Computed values

Ca₃FeO₆Rh (R3̄c) | Meep, on r2SCAN with the gap of HSE06 | extinction ratio of the wire-grid polariser at a wavelength of 193 nm 30.2 dB | wire-grid transmittance T at λ = 193 nm 15 %
TiVO3 (R3c) | Boltzmann equation in r2SCAN+U | relative contribution of phonon coherences to the lattice thermal conductivity at 300 K (BTE, r2SCAN+U) 2.38 % | mean relative phonon linewidth at 300 K (BTE, r2SCAN+U) 1.27 %